When the tantalum beryllium boride Ta3Be2B4 in C2/m, No. 12 is calculated with r2SCAN, the theoretical density is 11.64 g/cm3, the decomposition energy ΔE_d (compound minus competing phases) is -4 meV atom⁻¹, the cohesive energy (E_coh) is 6.99 eV/atom and the D(E_F) is 0.17 per eV per atom.

When Gd3Si6N11 in P4bm, No. 100 is calculated with r2SCAN, the theoretical density is 5.48 g/cm3, the decomposition energy ΔE_d (compound minus competing phases) is -48 meV atom⁻¹ and the cohesive energy (E_coh) is 6.15 eV/atom.